HSE06 on r2SCAN geometries gives an O atom (bonded to 1 Ga and 2 Zn; 2.65 Å from the defect) at an O vacancy holding one H (charge +1; as H on metal; the missing O was bonded to 2 In and 2 Zn; nearest metals In at 1.9 Å, Zn at 2.0 Å, Zn at 2.2 Å, In at 3.0 Å and Ga at 3.0 Å) in amorphous indium gallium zinc oxide with an atomic ratio of In:Ga:Zn = 1:1:4 (remark: such values missed their lab check; a learned potential made the glass) a nuclear quadrupole coupling constant C_Q of ¹⁷O of 4.58 MHz.
LC-ωPBE-D3(BJ)/SMD//B3LYP-D4 gives the aqueous cleavage of the Si-N bond of SiF3-NHBH2 (a cluster model of SiBN) by water (helped by H3PO4) (3 further explicit waters, etchant at 1 mol/L, associative path) (remark: this method missed its lab check) a free energy of the pre-reaction complex with respect to the isolated reactants at 25 °C of 26.4 kJ mol⁻¹, a free energy of intermediate 1 (adduct) at 25 °C with respect to the separated reactants of 15.5 kJ mol⁻¹, a Gibbs free energy of the second transition state (H transfer) relative to the separated reactants at 25 °C of 18.7 kJ mol⁻¹, a second-intermediate free energy referenced to the free reactants (adduct, 25 °C) of 9.9 kJ mol⁻¹, a Gibbs free energy of TS3 (H transfer) relative to the separated reactants at 25 °C of 58.9 kJ mol⁻¹ and a ΔG(INT3, adduct) vs. separated reactants at 25 °C of 23.2 kJ mol⁻¹.
r2SCAN+rVV10 gives the band of the Si-H stretch of SiH bonded to three Si (one mode per cell) beside the reacting site before the step H2O(g) → OH* + H* (at the two atoms of one dimer (bare Si and bare Ge)) on H/Si(001)-(2×1) (fully covered apart from the reacting sites) (2.4 nm² cell) (remark: not checked against measurements) an IR intensity per cell from the dynamic dipole normal to the surface of 18 km/mol.
r2SCAN+rVV10 gives a gain peak (mostly the umbrella of CH3 bonded to C) in the infrared difference spectrum (after less before, reacting groups only, field normal to the surface, 20 cm-1 line width) of the step Ge-H* + Hf(NEtMe)4 → Ge-Hf(NEtMe)3* + HNEtMe on Ge(100)-(2×1), with one H on each dimer atom (1.3 nm² cell) (remark: not checked against measurements; the product may have lower forms) an integrated absorption intensity A gained per cell, as for one IR line of equal height of 15 km/mol.
r2SCAN+rVV10 gives a stepped Ir(100) surface with a single Mn adatom at a close-packed step a distance to the nearest Ir atom at the step's foot of 2.60 Å, a Bader atomic charge at the step foot of 0.91 e and a magnitude of the Hirshfeld spin moment at the step's foot of 4.34 Bohr magnetons.
PBEsol on HSE06 geometries predicts that the oxygen vacancy (V$_{O}$) in monoclinic IGZO (InGaZnO$_4$) (space group P2/m, monoclinic) (Ga and Zn ordered in rows, charge +1, spin 1/2, on the O site with 3 In and 1 Zn at a mean 2.12 Å, about Cs symmetry, nucleus: In with 5 O at 2.12 to 2.22 Å, 3.42 Å from the atom with the most spin, mean of 2 alike) (remark: this charge is never the stable one; the isotropic part lacks core polarization) has a Fermi contact hyperfine parameter a of ¹¹⁵In of 773 MHz and a b(¹¹⁵In) (A∥ = a + 2b) of 18.2 MHz.
LAK on r2SCAN geometries predicts that an O atom (bonded to 2 Ga and 1 Zn; 2.82 Å from the defect) at an O vacancy (charge 0; the missing O was bonded to 2 Ga and 1 Zn; nearest metals Ga at 1.4 Å, Ga at 1.5 Å, Zn at 2.1 Å, Zn at 3.1 Å and Ga at 3.1 Å) in amorphous Ga-Zn oxide (Ga:Zn = 2:1) (remark: such values missed their lab check; a learned potential made the glass) has a nuclear quadrupole coupling constant C_Q of ¹⁷O of 5.64 MHz.
DD-PBE0 on HSE06 geometries predicts that a defect pair of substitutional sulfur on the oxygen site and substitutional sulfur on the oxygen site (S$_{O}$–S$_{O}$) in monoclinic hafnium oxide (space group P2$_1$/c, monoclinic) (charge -1, spin 1/2, on the O site with 3 Hf at a mean 2.08 Å and the O site with 3 Hf at a mean 2.08 Å, about C1 symmetry, nucleus: S with 4 Hf at 2.43 to 2.89 Å and 4 O at 2.65 to 2.74 Å, part of the defect, 2.45 Å from the atom with the most spin) (remark: the isotropic part lacks core polarization) has an A$_{iso}$(³³S) of -1.41 MHz and a uniaxial hyperfine constant (A∥ − a)/2 of sulfur-33 of 0.23 MHz.
a mean-field microkinetic model on rev-vdW-DF2 (worse than guessing on published processes) predicts that thermal ALD of TiSi$_2$ films on a (021)-oriented, Si-terminated C49-TiSi$_2$ substrate (axes a < c < b) by successive exposures to TiBr$_4$ and SiH$_2$I$_2$ (doses: 10 Pa for 2 s then 100 Pa for 10 s, with 5 s purges) (remark: this model missed its lab check; some by-products' volatility is assumed; no growth of TiSi2; that may be false, as this functional puts deposition too far uphill) has a net areal density of Si atoms added per cycle at 400 °C of -0.066 atoms/nm² and a net areal density of Ti atoms added per cycle at 400 °C of -0.033 atoms/nm².
transition-state theory on HSE06-D3(BJ)//r2SCAN+rVV10 with a CCSD(T) cluster correction gives the etch step (*Ge)2(*SiH)Ge• + HCl(g) → (*Ge)2(*SiH)GeCl + H(g) (the dangling bond taking Cl from HCl) on H-covered Si$_{0.5}$Ge$_{0.5}$(100) surface (2×1, 1 H on each dimer atom) (1.22 nm² cell) (remark: this method missed its lab check on barriers; one random arrangement of the alloy; semilocal DFT tends to lower or remove radicals' barriers) a log10(r/s⁻¹) for barrier crossing per vacant site from the gas at 1 Torr and 25 °C of -12.5, a log10(r/s⁻¹) for barrier crossing per vacant site from the gas at 1 Torr and 250 °C of -5.2, a log10(r/s⁻¹) for barrier crossing per vacant site from the gas at 1 Torr and 600 °C of -1.2, a log10 of the elementary-step rate constant in s⁻¹ from the adsorbed state at T = 25 °C of -6.1 and a log10 of the elementary-step rate constant in s⁻¹ from the adsorbed state at T = 250 °C of 2.3.
r2SCAN + Kubo-Greenwood on PBEsol geometries predicts that O atoms randomly occupying interstitial sites in orthorhombic dicobalt silicide (Co$_2$Si) (space group Pnma, orthorhombic) (12.0 per 100 lattice sites, begun with parallel moments, atoms at rest, averaged over directions) (remark: not checked against measurements; the host has few or slow carriers, so it may be off severalfold; any ferromagnetism of this host is weak, and may not be real; this functional tends to overestimate metals' moments) has a spin-resolved residual resistivity for spin aligned with the starting magnetization of 330 μΩ-cm and a residual electrical resistivity of the down-spin subband alone (initial moments taken as spin up) of 730 μΩ-cm.
HSE06 (partly with r2SCAN force constants) + T-matrix and Boltzmann transport predicts that substitutional gold on the zinc site (Au$_{Zn}$) in B4 zinc oxide (charge +1, Au relaxed off the site, no free-carrier scattering, 1e20 defects/cm³) (remark: the same calculation in r2SCAN missed its lab check on dopants that give free carriers; the defect's scattering is probably a little low) has an average phonon-defect scattering rate at 1.5 THz due to force-constant changes only of 1.9 ns⁻¹, an average phonon-defect scattering rate at 2 THz due to force-constant changes only of 8.3 ns⁻¹, an average phonon-defect scattering rate at 3 THz due to force-constant changes only of 44 ns⁻¹ and an average phonon-defect scattering rate at 4 THz due to force-constant changes only of 49 ns⁻¹.
PBEsol on HSE06 geometries gives a defect pair of substitutional calcium on the aluminum site and substitutional oxygen on the nitrogen site (Ca$_{Al}$–O$_{N}$) in w-aluminum nitride (charge +1, spin 1/2, about C1 symmetry, nucleus: O with 3 Al at 1.87 to 1.89 Å and 1 Ca at 2.20 Å, part of the defect, 3.75 Å from the atom with the most spin) an a$_{iso}$(¹⁷O) of 0.32 MHz, an anisotropic ¹⁷O hyperfine coupling constant b (A∥ = a + 2b) of -0.10 MHz, a ¹⁷O NQCC of 3.02 MHz and an atomic spin population (Voronoi partitioning) of 0.000 electrons.
rev-vdW-DF2//r2SCAN+rVV10 predicts that the ligand transfer F* + In(CH3)3 → CH3* + InF(CH3)2, which hands CH3 to a top Si atom (originally bonded to 3 O and 1 F) on F-covered amorphous SiO$_2$ (4.1 F atoms/nm²) (1.45 nm² cell) (remark: r2SCAN+rVV10 missed its lab check on barriers; one patch of a glass that a learned potential made; the surface is metastable, as it has a lower form) has an activation energy from the adsorbed state of 1.26 eV, a TS energy relative to separated reactants of 0.70 eV, an activation energy of the reverse reaction, measured from the adsorbed products of 1.27 eV and a maximum energy climb along the path through desorption, from any state to a later one of 1.26 eV.
dielectric-dependent r2SCAN hybrid on r2SCAN geometries predicts that Mg on In's site at the In core of the 90° Shockley partial in InP (space group F-43m) (Burgers vector 1/6⟨112⟩, line along ⟨110⟩, glide plane (111), core structure: glide set, with the double-period reconstruction, one defect per 16.7 Å of line) (remark: the same calculation in r2SCAN missed its lab check in Si; includes the potential of a charged line, which depends on the cell) has a binding energy to the dislocation, positive if they attract, Fermi level 64% of the way up the gap, charge +1 at the core and -1 in the bulk of 0.29 eV.
ωB97X-D3(BJ) predicts that gaseous WCl5(NiPr2) (name: pentachloro(diisopropylamido)tungsten) has a shortest central atom–ligand distance d(W–Cl) of 2.297 Å, a center-to-ligand d$_{max}$(W–Cl) of 2.334 Å, a W–N distance of 1.919 Å, a minimum Cl-W-Cl angle of 87 deg, a maximum bond angle θ(Cl-W-Cl) of 177 deg and a θ$_{min}$(Cl–W–N) of 91 deg.